DFT results

VCoGe2 (space group P4/nmm), +1% biaxial strain in the (001) plane by DFT-PBEsol -> density of states within about 0.2 eV of the Fermi level 0.758 states/eV per atom, energy relative to the unstrained cell 2.657 meV/atom, mean in-plane stress, positive in tension 3.134 GPa
TiTaSe4 (space group C2/m), on the lattice of HfTaSe4 by MS-PBEl -> density of states within about 0.2 eV of the Fermi level 0.472 states/eV per atom
TiIrRhAl (space group I-4m2), on the lattice of TiIrRhGa by DFT-r2SCAN -> density of states within about 0.2 eV of the Fermi level 0.243 states/eV per atom, mean Fermi velocity 6.976 10⁵ m/s
FeMnPtAu5 (space group Pmm2) by optB88-vdW -> density of states within about 0.2 eV of the Fermi level 0.664 states/eV per atom, spin polarisation near the Fermi level -56.28 %, largest spin moment on one atom 3.757 μB